Computed values

PW6B95-D3(BJ)//ωB97X-D3(BJ) predicts that the gas-phase reaction Mo(MeCp)(CO)(NO) + cyclo[NHSiH2NHSiH2] → MoH(cyclo[NSiH2NHSiH2])(MeCp)(CO)(NO) (second reactant: a molecular model of a silazane ring of two Si; surface modeled: silicon nitride) (remark: not checked against measurements; a structure keeps a stray imaginary mode) has a reaction enthalpy at 298 K of -79.7 kJ/mol.

one-shot HSE06 on r2SCAN+rVV10 orbitals and geometries predicts that a free-standing ZrO₂ slab (parent phase: monoclinic P21/c, orientation: (001), cation layers: 6) (NH groups replacing surface oxygen one for one, 1 per 27 Å² on each face) (remark: not checked against measurements) has a surface energy (mean of both faces, relative to the crystal and free NH3 and H2O at 0 K) of 2.1 J/m2, an energy relative to the bulk monoclinic (P21/c) phase and free NH3 and H2O at 0 K of 595.0 meV per cation and an energy change from the bare film (per O replaced by NH, taking up NH3 and giving off H2O, negative if favorable) of 1.097 eV.

HSE06 on r2SCAN geometries predicts that a Ga atom (bonded to 4 O; 3.55 Å from the defect) at interstitial H (charge +1; as a hydroxyl; nearest metals In at 2.6 Å, In at 2.7 Å, Ga at 3.0 Å, Ga at 3.0 Å and Zn at 3.4 Å) in amorphous InGaZnO4 (remark: such values missed their lab check; a learned potential made the glass) has a quadrupole coupling C_Q of ⁷¹Ga of -9.1 MHz.

ωB97M-V//ωB97X-D3(BJ) predicts that the gas-phase ion-pair formation e⁻ + ZnEtCl → ZnCl⁻ + C2H5⁺ + e⁻ (remark: not checked against measurements) has a thermochemical threshold energy at 0 K of 8.79 eV.

HSE06 ΔSCF on r2SCAN geometries gives Ru_{Hf} in monoclinic HfO₂ (P2₁/c, no. 14) (charge -2, atom: O with 3 Hf at 2.06 to 2.11 Å, 2.9 Å from the defect) (remark: such values missed their lab check) a core-level O 1s binding-energy shift (relative to the same site in the perfect crystal) of -1.18 eV and a core-level O 1s binding-energy shift (relative to the mean over O's sites in the perfect crystal) of -0.92 eV.

r2SCAN with HSE06 band edges gives Sn on C's site in 4H-SiC (P63mc) (on the 2b site with 4 Si neighbours at a mean 1.88 Å) (remark: such peaks were too low in GaN) an emission peak if radiative (electron capture at charge +1) of 1.72 eV.

PW6B95-D3(BJ)//ωB97X-D3(BJ) predicts that the gas-phase ligand exchange AlCl3 + Si2H6 → AlHCl2 + SiH3SiH2Cl (remark: not checked against measurements; the saddle lies below the separated products) has an activation enthalpy at 298 K (from separated reactants, singlet path) of 51.8 kJ/mol.

transition-state theory on CCSD(T)//PBE0-D3(BJ) predicts that the gas-phase reaction IrHF5 → IrF4 + HF (remark: not checked against measurements; a lower saddle may have been missed) has a log10 of the high-pressure rate constant in s⁻¹ (200 °C) of 5.6, a log10 of the high-pressure rate constant in s⁻¹ (300 °C) of 7.1 and a log10 of the high-pressure rate constant in s⁻¹ (400 °C) of 8.1.

ωB97M-V//ωB97X-D3(BJ) gives the gas-phase dissociation ZrCpH⁺ → ZrH + Cp⁺ (remark: not checked against measurements; a ground state's spin is unsure) a dissociation energy at 0 K of 7.11 eV.

r2SCAN gives Ru solute at the Σ19 (116)/[1-10] symmetrical tilt grain boundary of bcc Mo (Mo substitutional site, 0.9 Å off the boundary plane, 1 solute/0.61 nm²) (remark: this method missed its lab check) a segregation energy from a substitutional site in bulk Mo (negative if bound) of -1.04 eV.

rev-vdW-DF2//r2SCAN+rVV10 gives an inhibitor layer of dichlorodimethylsilane (bound by SiMe2Cl2 + H* → SiC2H6Cl* + HCl) on methylated amorphous SiO₂ as a model for SiOCH, with 2.8 Si–CH₃ nm⁻² and 1.4 OH nm⁻² (1.45 nm² surface unit cell) (remark: r2SCAN+rVV10 missed its lab check on layers' densities and losses; another form might fill its gaps; one patch of a glass that a learned potential made; the slab may have a lower form; this layer may not form) a saturation coverage (until sites run out or further molecules gain over 0.5 eV less than the first) of 0.7 molecules per nm².

r2SCAN+rVV10 on rescaled rev-vdW-DF2 geometries gives Al/Ru-terminated RuAl(110) with one Ru atom 4.2 Å below the surface replaced by Si (remark: the same calculation in rev-vdW-DF2 missed its lab check on pure metals; the slab may have a lower magnetic state) a substitution energy (Si taken from solid Si, Ru returned to solid Ru) of 0.71 eV.